CuNiSrSi (P6̄m2), (112̄0) facet, 6.1 Å slab | r2SCAN | WF: 3.30 eV
CrB-type YGe, (100) facet, 8.5 Å slab | r2SCAN | WF: 3.85 eV
kotulskite (PdTe) (P63/mmc), (10-10) surface, 3.6 Å film | SCAN+rVV10 | WF: 4.74 eV
GaAu₄Hf (Cmmm), (100) facet, 4.9 Å slab | r2SCAN+SOC | WF: 4.77 eV
Pt₂MgCa₂, film, in (100) orientation,, thickness ≈ 9 Å, Cd substituted for the outermost Ca | HSE06 | WF: 3.75 eV
Ca2Ag6Zn (P-3m1), (10-10) surface, 10.1 Å film | PBEsol+D3 | WF: 3.38 eV
ZrInSeS (R3m), (11-20) surface, 3.6 Å film | SCAN+rVV10 | WF: 4.35 eV
Ru₄WTi₅ (P4/mmm), (101) facet, 9.0 Å slab | mBEEF | WF: 3.65 eV
Ca3Au4Ge2 (C2/m), (001) surface, 15.9 Å film | SOGGA | WF: 3.62 eV
Nb₂CSe₂ (R3̄m), atomically thin sheet, 3L | rev-vdW-DF2 (remark: doubtful: the differences between the cells may be largely numerical noise or rounding) | WF: 5.14 eV
AlAuTi (I4mm), (110) facet, 8.3 Å slab | rVV10+SOC | WF: 4.50 eV
PdRh₅ (P4/mmm), (110) facet, 5.7 Å slab | PBEsol | WF: 5.08 eV
Ru4RhAl5, (110) film, about 9 Å thick ({310} on the underlying cubic axes) | HSE12s+SOC | WF: 4.11 eV
BaIrRhP2 (I-4m2), (100) surface, 5.9 Å film | HISS (remark: doubtful: the cells may differ in a second way, such as a distortion that only some of them made, so their differences needn't come from the stated change) | WF: 4.24 eV
CrFe2Al (P4/mmm), (110) surface, 5.9 Å film | PBEsol (remark: doubtful) | WF: 4.93 eV
Pd₆Ca₂Si (R3̄m), (0001) facet, 15.1 Å slab | PBEsol | WF: 4.56 eV
Al₂CoIr, film, in (110) orientation,, approximately 10 Å thick | LDA | WF: 5.03 eV
GaMnTiC (P6₃mc), (101̄0) facet, 10.2 Å slab | r2SCAN (remark: doubtful: the cell isn't fully relaxed) | WF: 3.74 eV
Al₃Co₂RhHf₃ (P6̄2m), (101̄0) facet, 5.9 Å slab | HSE12s | WF: 3.57 eV
Y₂Sb (Pnma), (001) facet, 14.4 Å slab | r2SCAN | WF: 3.59 eV
PbZr₂C (P6₃/mmc), (112̄0) facet, 8.4 Å slab | r2SCAN+SOC | WF: 3.48 eV
MoTa₃ (Pmma), (100) facet, 6.9 Å slab | r2SCAN+SOC | WF: 4.82 eV
Ca3Zn2Si4 (C2/m), (010) surface, 4.1 Å film | HSE12s | WF: 3.75 eV
NiSbTe (P213), (001) surface, 12.5 Å film | N12 | WF: 4.22 eV